According to DFT (PBEsol), orthorhombic AlGaInP<sub>3</sub> in #44 (remark: doubtful) has a mean electron effective mass of 0.17 electron masses.
At the DFT (PBE) level, rhombohedral AlSc<sub>3</sub>O<sub>6</sub> in #146 shows a mean electron effective mass of 2.46 electron masses.
According to PBE+D3(BJ), trigonal W<sub>4</sub>S<sub>7</sub>Se in #156 ((0001)-plane biaxial strain: -1%) has a mean electron effective mass of 0.51 electron masses.
According to rev-vdW-DF2, Pb2ZrTiO6 in Pmm2 (-2.25% biaxial strain in the (001) plane) (remark: doubtful) has a mean electron effective mass of 1.12 electron masses.
At the DFT (PBEsol) level, Mg7PbSe6Te2 in Amm2 (+2.4% uniaxial strain along [001]) shows a mean electron effective mass of 0.58 electron masses.
According to vdW-DF-C09, trigonal SnSi<sub>4</sub>C<sub>5</sub> in #156 ((0001)-plane biaxial strain: +1.5%) has a mean electron effective mass of 0.33 electron masses.
According to DFT (PBE), orthorhombic NbCu<sub>2</sub>KSe<sub>4</sub> in #40 (at 1 GPa) (remark: doubtful) has a mean electron effective mass of 1.41 electron masses.
At the GLLB-SC level, B6N5Sb in R32 shows a mean electron effective mass of 0.90 electron masses.
According to vdW-DF-cx, hexagonal ZrLu<sub>2</sub>N<sub>2</sub>S<sub>2</sub> in #187 (at the lattice parameters of Y<sub>2</sub>ZrN<sub>2</sub>S<sub>2</sub>) has a mean electron effective mass of 0.56 electron masses.
At the SCAN level, rhombohedral SnBi<sub>2</sub>CaO<sub>6</sub> in #148 ((0001)-plane biaxial strain: +0.75%) shows a mean electron effective mass of 0.57 electron masses.
According to PBE+D3(BJ), tetragonal AlIn<sub>2</sub>P<sub>3</sub> in #119 has a mean electron effective mass of 0.11 electron masses.
According to DFT (PBEsol), SrCaTi2O6 in I-42m (+1.6% biaxial strain in the (001) plane, other dimensions held) (remark: doubtful) has a mean electron effective mass of 0.76 electron masses.